Calculations on an In atom (with a share of the trapped electrons; neighbours O at 2.13, 2.14 and 2.29 Å; nearest metal In at 2.92 Å; 2.65 Å from the defect) at interstitial H (charge -1; as a hydroxyl; nearest metals Zn at 2.4 Å, Ga at 2.6 Å, In at 2.6 Å, In at 2.7 Å and Ga at 2.9 Å) in low-density amorphous InGaZnO4 (5.24 g/cm³) with DFT (r2SCAN) (remark: such values missed their lab check, which had only other elements; a learned potential made the glass; metals trap two of the electrons, and in HSE06 such forms are almost never as stable as charge +1) yield a QCC C_Q for In-115 of 479 MHz and an EFG tensor asymmetry of 0.43.